Calculated properties

α-cristobalite SiO2(101) with 4.9 single silanols per nm², band of the torsion of NH2 bonded to Hf (mixed with the bend of OH bonded to Hf and Si; one mode per cell) at the reacting site after the step O-HfBr3* + NH3 → O-HfBr2(NH2)* + HBr (earlier: HfBr4 binds at O-H and loses Br as HBr), 1.6 nm² cell | rev-vdW-DF2 (remark: not checked against measurements; the product may have lower forms; less sure, as it couples to atoms that were held) | per-cell infrared absorption intensity for light polarized normal to the surface: 0.4 km/mol
monoclinic HfO2 [P2_1/c], Ba_Hf–Ta_Hf pair, in its lowest form at each charge | HSE06 (remark: the spin is unsure; the pair may not be bound; the supercell may bias an open shell's anisotropy; it may have changed its form; not checked against measurements) | formation energy at -2% (001) biaxial strain relative to the unstrained crystal, charge state -3, Fermi level at the valence band maximum: 875 meV
a-InGaZnO (In:Ga:Zn = 1:1:4), Ga atom (with a share of the trapped electrons; neighbours O at 1.86, 1.88 and 1.96 Å; nearest metal Zn at 2.46 Å; 1.83 Å from the defect) at an O vacancy holding one H (charge -1; as H on metal; the missing O was bonded to 1 Ga and 2 Zn; nearest metals Zn at 1.4 Å, Ga at 1.8 Å, Zn at 2.0 Å, Zn at 3.4 Å and In at 3.6 Å) | HSE06 on r2SCAN geometries (remark: such values missed their lab check; a learned potential made the glass; it may ionize in a larger cell; metals trap two of the electrons, and in HSE06 such forms are almost never as stable as charge +1) | ⁷¹Ga quadrupole coupling constant (C_Q): -27.2 MHz | EFG asymmetry parameter η: 0.62
the reaction Ru(cymene)(chd)(g) + 23/2 O3(g) → Ru(s) + 16 CO2(g) + 17/2 H2(g) + 5/2 H2O(g), chd: 1,3-cyclohexadiene, cymene: p-cymene | r2SCAN+rVV10//rev-vdW-DF2 (remark: this method missed its lab check, putting depositions too far uphill) | electronic reaction energy ΔEr: -87.13 eV | free energy change of the reaction at 200 °C, 1 bar of each gas: -97.21 eV | free energy change of the reaction at 300 °C, 1 bar of each gas: -99.09 eV | free energy change of the reaction at 400 °C, 1 bar of each gas: -100.97 eV
HfSi2 [Cmcm], free-standing 0.82 nm diameter [100] nanowire, 12 atoms per repeat, as Hf4Si8, 300 K, current along the wire | RPBE on rescaled r2SCAN geometries (remark: not checked against measurements; partly reconstructed from the ideal cut) | conductance in the ballistic limit (Fermi energy shifted by -0.2 eV): 3.92 G₀ | conductance in the ballistic limit (Fermi energy shifted by -0.1 eV): 3.66 G₀ | conductance in the ballistic limit (Fermi energy shifted by +0.1 eV): 2.91 G₀ | conductance in the ballistic limit (Fermi energy shifted by +0.2 eV): 2.66 G₀
hexagonal 4H-SiC(11-20), initially bare, with F adsorbed at 11.2 per nm², removal of one surface atom as SiF4(g), 1.07 nm² cell | HSE06//r2SCAN+rVV10 (remark: not checked against measurements; a rebuilt layer, which a real surface needn't reach; an upper bound) | lowest removal energy found among the sites, with any ligands supplied by the surface: 2.82 eV
bare Pt(111), ordered monolayer of the phosphonic acid C6H7O3P (R-PO(OH)2 → RPO3H* + ½ H2, R = phenyl), 5 molecules per nm², 2 per cell | rev-vdW-DF2 (remark: includes a rearrangement of the surface) | average number of bonds formed with the substrate: 2 per molecule | mean d(O_mol–Pt_surf): 2.20 Å
ZnO [P6_3mc], wurtzite structure, under a constant hydrostatic tension of 2 GPa, in shear on (0001) along [1-100], other stresses relaxed, stress and strain counted from the hydrostatic state | r2SCAN (remark: on a coarse k-mesh that may miss the band edges) | band gap at the r2SCAN maximum stress: 1.00 eV
Ta2N [P-31m], Ga_Ta, rich limits set by the pure elements or spontaneous vacancies, ignoring other compounds | RPBE on r2SCAN geometries (remark: not checked against measurements) | heat of solution of bulk gallium at the Ta-rich limit: 2.33 eV | heat of solution of bulk gallium at the N-rich limit: 1.16 eV
the aqueous oxidation of the Ga-P bond of Ga(OH)2(H2O)-PH2 (a cluster model of GaP) by H2O2, 3 further explicit waters, etchant at 1 mol/L, multistep oxidation | DLPNO-CCSD(T)/CBS//B3LYP-D4 plus ωB97M-V/SMD solvation (remark: this method missed its lab check; the metal has fewer neighbors than in many solids, so may react far more easily than its film; the metal may hold too few waters; ωB97M-V's barriers on metals are below measured ones) | activation free energy at 25 °C (largest rise from the reactants or any earlier minimum): 83.9 kJ mol⁻¹ | lg(k/s⁻¹) per bond from Eyring theory at 25 °C and c(etchant) = 1 mol/L: -1.9
LaAlO3 glass, one Kr atom, at one cell's lowest site, centred 2.52 Å from the nearest atom of the undisturbed glass, closest contact Kr to O 2.76 Å | r2SCAN on r2SCAN+rVV10 geometries (remark: not checked against measurements; a learned potential made the glass) | solution energy E_sol (gas-phase reference, negative = bound): 1.62 eV
diamond(100)-(2×1):H, one H per dimer carbon atom, etch step (*C)2(*CH)CH + NF2(g) → (*C)2(*CH)C• + NHF2(g) (NF2• taking H), 1.01 nm² cell | HSE06-D3(BJ)//r2SCAN+rVV10 with a ωB97M-V cluster correction (remark: r2SCAN+rVV10 missed its lab check on barriers; semilocal DFT tends to lower or remove radicals' barriers) | reaction barrier measured from the adsorbed initial state: 1.15 eV | E(TS) − E(separated reactants): 1.06 eV | effective barrier (largest energy rise from an earlier to a later state along the pathway, including desorption): 1.43 eV
gas-phase oxidative addition Ru(Me-amd)2(CO) + SiH2Cl2 → Ru(Me-amd)2(SiH2Cl)Cl(CO), Me-amd: N,N'-dimethylacetamidinate | ωB97X-D3(BJ) (remark: a species has a lower, rearranged form; the bond is only partly broken in the product) | entropy change of the reaction at 298 K and 1 bar: -209.2 J/(mol K) | ZPE contribution to the enthalpy of reaction: 12.7 kJ mol⁻¹
cubic ZrN, Pt_Zr | PBEsol (remark: not checked against measurements) | change in defect formation energy at -1.5% volumetric strain under hydrostatic deformation: 103 meV | change in defect formation energy at +1.5% volumetric strain under hydrostatic deformation: -109 meV | formation energy relative to the unstrained crystal at -2% biaxial strain in the (001) plane, most stable orientation: 81 meV | formation energy relative to the unstrained crystal at +2% biaxial strain in the (001) plane, most stable orientation: -346 meV | strain-induced shift in formation energy for the lowest-energy defect orientation, uniaxial stress along [100], -1% strain: 15 meV | strain-induced shift in formation energy for the lowest-energy defect orientation, uniaxial stress along [100], +1% strain: -75 meV
the reaction Al(CH3CH(CH2)CH3)2* + ZrI4* → Al(CH3CH(CH2)CH3)2I* + ZrI3* on Al-terminated D023-ZrAl3(110) | RPBE//rev-vdW-DF2 (remark: close to its periodic image, so may depend on the cell's size) | activation energy Ea (reference: reactants adsorbed separately): 0.76 eV
Rh(acac)(CO)2 on the Si-precovered Rh(211) slab, 4.5 Si nm⁻², 1.78 nm² cell, acac: acetylacetonate | rev-vdW-DF2 (remark: this method missed its lab check on clean surfaces) | energy of adsorption (negative = exothermic): -3.58 eV